Crystal; System; Functional; Remark; Result
breaking of the silicon–silicon bond in Si(SiH3)(OH)2-SiH3 (a molecular model of silicon) by the F⁻ anion with the NH4⁺ cation in water; 3 further explicit waters, etchant at 1 mol/L, its parts already together, associative path; ωB97M-V/C-PCM//B3LYP-D4; this method missed its lab check; "Gibbs free energy of the reactant complex relative to the separated reactants at 25 °C 10.8 kJ/mol; free energy of the Si–F bond-forming transition state TS1 relative to the isolated reactants at 25 °C 36.7 kJ/mol; Gibbs free energy at 25 °C of adduct intermediate Int1 referenced to the infinitely separated reactants 21.8 kJ/mol; Gibbs energy change from the separated reactants to transition state 2 (Si–Si bond scission) at 25 °C 37.9 kJ/mol; Gibbs free energy of the second intermediate (bond cleaved, new group on the central atom) relative to the separated reactants at 25 °C 22.8 kJ/mol; relative Gibbs energy of the third transition state (hydrogen transfer, 25 °C, separated reactants = 0) 27.8 kJ/mol"
oxidation of the Si–Sn bond in the SiGeSn cluster model Si(OH)3-SnH3 by HO2⁻ in water; 3 further explicit waters, etchant at 1 mol/L, multistep oxidation; r2SCAN-D4/SMD//B3LYP-D4; this method missed its lab check; "Gibbs free energy of the reactant complex relative to the separated reactants at 25 °C -26.8 kJ/mol; free energy of the Si–O bond-forming transition state TS1 relative to the isolated reactants at 25 °C 11.7 kJ/mol; free energy ΔG of the reaction intermediate referenced to infinitely separated reactants (adduct, 25 °C) -25.1 kJ/mol; ΔGPC relative to isolated reactants (T = 25 °C) -465.2 kJ/mol"
acid hydrolysis of the Si–N bond in the silicon nitride cluster model Si(OH)3-NHSiF3 by H3O⁺ in aqueous solution; 3 further explicit waters, etchant at 1 mol/L, associative path; ωB97M-V/C-PCM//B3LYP-D4; "this method missed its lab check; probably too high, as the hydronium must stay beside the bond"; "Gibbs free energy of the reactant complex relative to the separated reactants at 25 °C 32.9 kJ/mol; free energy of the Si–O bond-forming transition state TS1 relative to the isolated reactants at 25 °C 75.7 kJ/mol; free energy ΔG of the reaction intermediate referenced to infinitely separated reactants (adduct, 25 °C) 52.6 kJ/mol; Gibbs free energy ΔG at 25 °C of the second transition state, in which the Si–N bond breaks and H is transferred, referenced to infinitely separated reactants 50.6 kJ/mol; ΔGPC relative to isolated reactants (T = 25 °C) 15.2 kJ/mol"
the aqueous cleavage of the Si-Si bond of Si(GeH3)(SiH3)(OH)-SiH3 (a cluster model of SiGe) by water; 3 further explicit waters, in pure water, direct path with no adduct; ωB97M-V/SMD//B3LYP-D4; this method missed its lab check; "Gibbs free energy of the reactant complex relative to the separated reactants at 25 °C 11.9 kJ/mol; free-energy barrier from the infinitely separated reactants to the first TS at 25 °C (Si–O bond formation, Si–Si bond rupture and H transfer) 108.0 kJ/mol; G(intermediate) − G(separated reactants) at 25 °C (bond broken, new group on the center) 95.6 kJ/mol; Gibbs energy ΔG of transition state 2 (transfer of hydrogen) relative to the infinitely separated reactants at 25 °C 97.8 kJ/mol; ΔGPC relative to isolated reactants (T = 25 °C) -76.3 kJ/mol"